At the r2SCAN+rVV10 level, TaSb7Se13 [R3m] shows a formation enthalpy of -0.3 eV per atom.